ωB97M-V//r2SCAN+rVV10 with a CCSD(T) cluster correction run on a-SiO2 surface, OH coverage 4.1 nm⁻², etch step (*O)3Si(OH) + HCl(g) → (*O)3SiCl + H2O(g) (HCl replacing OH), initial d(Si–O) = 1.60, 1.63, 1.64, 1.64 Å at one Si site, 1.45 nm² supercell (remark: not checked against measurements; one patch of a glass that a learned potential made; one site of one small amorphous model; the surface is metastable, as it has a lower form) finished: adsorption energy before reaction (negative if bound) = -0.32 eV, reaction energy (from the separated reactants to the separated products) = 0.29 eV, reaction energy (from the separated reactants to the adsorbed products, before desorption) = 0.11 eV, desorption energy of the gaseous product = 0.18 eV
HSE06-D3(BJ)//r2SCAN+rVV10 with a CCSD(T) cluster correction run on (0001)-oriented β-Si3N4 covered by OH and NH species at respective areal densities of 6.0 and 6.0 per nm², etch step (*N)2(*NH)Si(OH) + HF(g) → (*N)(*NH)SiF(OH) + *NH (HF breaking the Si-N back bond (to *N)), 1.50 nm² supercell (remark: not checked against measurements; the surface is metastable, as it has a lower form) finished: adsorption energy before reaction (negative if bound) = -0.42 eV, reaction energy (from the separated reactants to the product) = 0.06 eV
RPBE//r2SCAN+rVV10 run on Si(100)-(2×1) with H-Si-Si-H surface dimers, reaction Si-H* + Ti(NMe2)4 → Si-Ti(NMe2)3* + HNMe2 (ligand exchange on a hydrogen-ended surface), surface cell area 1.18 nm² (remark: not checked against measurements) finished: adsorption energy before reaction (negative if bound) = 0.50 eV, reaction energy (from the separated reactants to the separated products) = 0.73 eV, reaction energy (from the separated reactants to the adsorbed products, before desorption) = 1.50 eV, desorption energy of the gaseous product = -0.77 eV
ωB97M-V//r2SCAN+rVV10 run on (01-12) surface of α-AlF3 at its hexacoordinate site, ligand transfer F* + Al(CH3)3 → CH3* + AlF(CH3)2, which hands CH3 to a top Al atom (originally bonded to 6 F), surface unit cell of 1.92 nm² (remark: not checked against measurements) finished: adsorption energy before reaction (negative if bound) = -1.86 eV, reaction energy (from the separated reactants to the separated products) = -0.06 eV, reaction energy (from the separated reactants to the adsorbed products, before desorption) = -2.01 eV, desorption energy of the gaseous product = 1.95 eV
HSE06-D3(BJ)//r2SCAN+rVV10 run on clean Si(001) 2×1, reaction SnH4(g) → SnH3* + H* (dissociative adsorption; SnH3 goes to the Ge atom and H to the Si atom) at neighbouring atoms of two dimers in one row (bare Si and bare Ge), surface cell area 2.36 nm² (remark: not checked against measurements) finished: adsorption energy before reaction (negative if bound) = -0.78 eV, reaction energy (from the separated reactants to the product) = -2.13 eV
ωB97M-V//r2SCAN+rVV10 with a CCSD(T) cluster correction run on H-saturated 4H-SiC(0001) with single-bilayer steps, reaction H(g) + H* → H2(g) (abstraction by a radical) at a surface C atom at a step's edge, surface cell area 2.62 nm² (remark: not checked against measurements) finished: adsorption energy before reaction (negative if bound) = 0.01 eV, reaction energy (from the separated reactants to the separated products) = -0.07 eV, reaction energy (from the separated reactants to the adsorbed products, before desorption) = -0.14 eV, desorption energy of the gaseous product = 0.07 eV
RPBE//r2SCAN+rVV10 run on bare amorphous HfO2, etch step *HfBr2 + HBr(g) → *HfBr2-Br + H (on 1 O) (HBr splitting its H-Br bond; once the site has reacted with 2 HBr), 1.19 nm² cell (remark: not checked against measurements; one patch of a glass that a learned potential made) finished: adsorption energy before reaction (negative if bound) = -0.23 eV
HSE06-D3(BJ)//r2SCAN+rVV10 run on clean Ge(001)-(2×1) under −1.5% biaxial strain, reaction SiH2Cl2(g) → SiHCl2* + H* (dissociative adsorption) at the two atoms of one dimer (bare Ge and bare Ge), surface cell area 2.48 nm² (remark: not checked against measurements) finished: adsorption energy before reaction (negative if bound) = -0.59 eV, reaction energy (from the separated reactants to the product) = -1.80 eV